When O 1s core-level photoemission in pyrochlore Ti2Y2O7 (Fd-3m) is calculated with HSE06, the EB measured from E_VBM is 526.33 eV.
We ran r²SCAN on CaTiO3 (calcium titanium oxide) (P2_1/c) (remark: without LO-TO splitting) and found that its highest Γ-point phonon frequency is 819 cm-1.
When Ti5CN4 (Immm) is calculated with r²SCAN, the median phonon energy weighted by contribution to the resistivity at 77 K is 23 meV.
When SnSrB2S6 (R-3) is calculated with r²SCAN, the static dielectric constant κ is 14.
When α-AgSbS2 (C2/c) is calculated with r²SCAN, the Ag RMS displacement per axis at 0 K is 0.058 angstrom, the Sb RMS displacement per axis at 0 K is 0.045 angstrom and the S RMS displacement per axis at 0 K is 0.058 angstrom.
When AsSeI (P2_1/c) (at 300 K) is calculated with r2SCAN+rVV10, the 50% thermal conductivity accumulation frequency is 31 cm-1 and the 90% thermal conductivity accumulation frequency is 71 cm-1.
We ran r²SCAN on InCsP2O7 (P2_1/c) and found that its maximum phonon frequency is 1253 cm-1, its highest LO phonon frequency at Γ is 1253 cm-1, its average phonon frequency is 463 cm-1, its Debye characteristic temperature from the first moment of the phonon spectrum is 887 K, its width of the largest phonon bandgap is 151 cm-1 and its phonon zero-point energy EZP is 86.0 meV atom⁻¹.
We ran r²SCAN on orthorhombic perovskite OsNaO3 (at 600 K) and found that its 50% thermal conductivity accumulation frequency is 85 cm-1 and its 90% thermal conductivity accumulation frequency is 263 cm-1.
When wolframite-type NbGaO4 is calculated with r²SCAN, the Fröhlich coupling constant α for electrons is 2.41, the conduction-band polaron binding energy is 205 meV, the electron polaron effective mass is 2.0 mₑ and the effective longitudinal optical phonon frequency is 82 meV.
When BaAg2ZrS4 (I222) is calculated with HSE06+SOC, the Seebeck coefficient S of the undoped material at 900 K is 387 uV/K.
When intermetallic Pt3Cd (Cmmm) is calculated with r²SCAN, the relative change in cell parameter a (%) for a relative volume change of 1% is 0.37, the percentage b-axis strain at 1% volumetric strain is 0.29 and the percentage change in lattice constant c for a volume change of 1% is 0.34.
We ran r²SCAN on CuHo3SiS7 (P6_3) (at 300 K) and found that its phononic part of the thermal conductivity for heat flow along the crystallographic a axis is 1.9 W/m-K, its lattice thermal conductivity κl in the b direction is 1.9 W/m-K and its κph ∥ c is 2.3 W/m-K.
We ran r2SCAN+U on MnAs2O6 (P-31m) and found that its net spin moment is 0.0 Bohr magnetons per atom.
We ran r²SCAN on AsS5F (P1) and found that its powder SHG coefficient is 13.8 pm/V, its maximum second-order NLO coefficient d for co-polarized fundamental and SH waves is 26.9 pm/V and its Miller's ratio is 0.162 pm/V.
We ran r²SCAN on Mg2InCr3S8 (magnesium indium chromium sulfide) (R-3m) (at 600 K) and found that its median free path of the heat carriers is 54 nm, its median group velocity of heat-carrying phonons is 3.0 km/s and its median τph (heat carriers) is 18 ps.
When Cd2B2O5 (P-1) (at 300 K) is calculated with r²SCAN, the 50% thermal conductivity accumulation frequency is 45 cm-1 and the 90% thermal conductivity accumulation frequency is 149 cm-1.